First-principles data

When α-Ga2O3 in space group R-3c with Ta on 1.56% of its Ga sites, N(Ta) = 6.5×10²⁰ cm⁻³ (neutral-dopant supercell, cell held at the pristine r2SCAN lattice, point symmetry 1 at the site, spin-orbit coupling omitted) is calculated with TASK on r2SCAN geometries (remark: not checked against measurements; another form is close in energy, and other methods may prefer it; dopant states pin the Fermi level, so the carrier count is an estimate), the Fermi energy referenced to the CBM (RBA, dopant-free host, same electron density) is 0.748 eV and the N(EF) of the undoped host with rigid bands filled to the same electron concentration is 1.3e+21 per eV per cm³.

We ran TASK on r2SCAN geometries on Si3Ge (space group P-4m2) in which As replaces 0.521% of the Si atoms (1.9×10²⁰ cm⁻³) (ordered alloy host, neutral periodic dopants, site surrounded by 2 Si and 2 Ge, undoped r2SCAN lattice kept, Wyckoff site symmetry mm2, no SOC) (remark: not checked against measurements; another form is close in energy, and other methods may prefer it; the sampled k-points may miss some valleys) and found that its EF − EC (undoped host with the same number of electrons in jellium) is 0.269 eV.

We ran HSE06 on r2SCAN geometries on MgZnO2 (Pmc21) with Ga replacing 12.5% of the Zn atoms, i.e. 2.6×10²¹ Ga atoms per cm³ (ordered alloy supercell, periodic charge-neutral doping, pristine r2SCAN lattice constants, SOC not included) (remark: not checked against measurements) and found that its Fermi energy referenced to the CBM (RBA, dopant-free host, same electron density) is 1.589 eV and its N(EF) of the undoped host with rigid bands filled to the same electron concentration is 3.3e+21 per eV per cm³.

We ran r2SCAN on MgZnO2 in space group Pmc2₁ with 3.12% In substitution on the Zn sublattice, 6.6×10²⁰ cm⁻³ (ordered alloy supercell, periodic charge-neutral doping, pristine r2SCAN lattice constants, SOC not included) (remark: not checked against measurements) and found that its EF − EC (undoped host with the same number of electrons in jellium) is 0.754 eV.